DFT results

Formula & System & Theory & Remark & Nonradiative electron capture barrier in the Marcus approximation, charge state +7 before capture [eV] \\
\hline
monoclinic HfO₂ & P substituting for O, O site in a shell of 3 Hf, mean radius 2.08 Å, charge states +7 and +6 with net moments of 0 μB and 1 μB respectively & DD-r2SCAN & it has rearranged away from the named sites; one charge is never the lowest (negative U); an unsure charge correction; other motions may carry the capture; such barriers missed their lab check, and real ones can be far lower & 0.19 \\